Formula & System & Functional & Remark & Desorption energy [eV] \\
\hline
otherwise clean mixed-dimer GaP(001)-(2×4) surface & reaction C2H5* → C2H5(g) (desorption of a radical) at a surface Ga atom, nothing adsorbed on one neighboring P, simulation cell of 2.36 nm² & HSE06-D3(BJ)//r²SCAN+rVV10 & not checked against measurements & 1.21 \\